DFT results

- Ga₂NP (#160), (112̄0) facet, film thickness 7.1 Å: PET-OMat-S (machine-learned potential) surface energy σ 0.5 J m⁻²
- BaPd₂SbBi (#25), (010) facet, film thickness 17.1 Å: SevenNet-0 (machine-learned potential) surface energy σ 0.4 J m⁻²
- beta-Pd₂As, (101̄0) facet, film thickness 17.3 Å: DFT (PBEsol) surface energy σ 1.0 J m⁻²
- AlBAs2 (R3m), (11-20) surface, 7.4 Å film: revPBE+D3(BJ) (remark: doubtful: it includes the strain energy of another functional's geometry) surface energy σ 1.0 J m⁻²
- Pb2SeTe (R-3m), (11-20) surface, 4.4 Å film: DFT (PBE) (remark: doubtful: it includes the strain energy of another functional's geometry) surface energy σ 0.2 J m⁻²
- WC-type niobium mononitride (#187), (112̄0) facet, film thickness 8.9 Å: WC (remark: doubtful: it includes the strain energy of another functional's geometry) surface energy σ 3.2 J m⁻²
- CdZnSSe (#160), (112̄0) facet, film thickness 10.0 Å: DFT (PBE) (remark: doubtful: it includes the strain energy of another functional's geometry) surface energy σ 0.2 J m⁻²
- fluorite-type nickel disilicide, (111) facet, film thickness 9.3 Å: DFT (PBE) (remark: doubtful: it includes the strain energy of another functional's geometry) surface energy σ 1.0 J m⁻²
- fluorite-type PtSn₂ (#225), (111) facet, film thickness 11.3 Å: DFT-LDA surface energy σ 0.7 J m⁻²
- HgMgSeTe (#160), (112̄0) facet, film thickness 13.5 Å: PBE+D3(BJ) (remark: doubtful: it includes the strain energy of another functional's geometry) surface energy σ 0.4 J m⁻²
- keatite (silicon dioxide) (#96), (001) facet, film thickness 4.6 Å: Vashishta (force field) surface energy σ 0.2 J m⁻²; vs expt.: SiO2 (amorphous): mean surface energy = 0.27 J/m² (surface enthalpy)
- lead hafnate (#62), (001) facet, film thickness 8.7 Å: DFT-LDA (remark: doubtful: it includes the strain energy of another functional's geometry) surface energy σ 1.5 J m⁻²
- hcp La (P63/mmc), (0001) surface, 12.1 Å film: DFT (PBE) surface energy σ 0.7 J m⁻²
- platinum, (001) facet, film thickness 9.8 Å: DFT (PBE) (remark: doubtful: it includes the strain energy of another functional's geometry) surface energy σ 1.8 J m⁻²; vs expt.: Pt (Fm-3m): mean surface energy = 2.28 J/m² (at the melting point)
- Mg₃H₂Cl₄ (#139), (100) facet, film thickness 10.9 Å: revPBE+D3(BJ) (remark: doubtful: it includes the strain energy of another functional's geometry) surface energy σ 0.4 J m⁻²
- tetragonal platinum monosulfide, (101) facet, film thickness 6.0 Å: DFT (r2SCAN) surface energy σ 0.9 J m⁻²
- GaAlPSb (#160), (112̄0) facet, film thickness 4.1 Å: DFT (PBE) surface energy σ 0.4 J m⁻²
- MoGeSi (#107), (100) facet, film thickness 6.6 Å: PET-OMat-S (machine-learned potential) surface energy σ 2.1 J m⁻²
- ZnGaPS (#160), (112̄0) facet, film thickness 7.6 Å: DFT (r2SCAN) (remark: doubtful: it includes the strain energy of another functional's geometry) surface energy σ 0.7 J m⁻²
- Cd₂ZnTe₃ (#156), (112̄0) facet, film thickness 4.5 Å: PW91 (remark: doubtful: it includes the strain energy of another functional's geometry) surface energy σ 0.2 J m⁻²
- RuCoCu₂ (#156), (112̄0) facet, film thickness 3.9 Å: PET-OMat-S (machine-learned potential) surface energy σ 2.1 J m⁻²
- TiTaRu₄Al₂ (#166), (112̄0) facet, film thickness 10.7 Å: DFT (PBEsol) surface energy σ 2.7 J m⁻²
- Zr2NiZnGe2 (Immm), (010) surface, 3.8 Å film: DFT (PBEsol) surface energy σ 2.0 J m⁻²
- Cd3SSe2 (P-3m1), (10-10) surface, 3.4 Å film: optB88-vdW (remark: doubtful: it includes the strain energy of another functional's geometry) surface energy σ 0.5 J m⁻²